PBE gives MoTiCN (R3m) an enthalpy of formation of -0.7 eV per atom.
MACE-MPA-0 (machine-learned potential) predicts that Mn₈CN (Fm3̄m) has an enthalpy of formation of -0.1 eV per atom.